Simulation summary

formula; space group; method; bulk elastic modulus [GPa]
AlPtTi; #194; r2SCAN; 170
As4Th3Y; #221; r2SCAN; 101
MoO3 (molybdic oxide); #129; r²SCAN+U; 108
ErPSe4; #142; r2SCAN; 41